crystal	system	theory	calculated energy gap (at the transition state) [eV]
Ti-substituted Pca2₁ HfO2, 6.25% of cation sites	biaxially strained (-1%) (001) film, single Hf30Ti2O64 SQS, coherent polarization reversal, O-crossing path through Pbcm (cation planes traversed)	HSE06 on r²SCAN+rVV10 geometries	4.8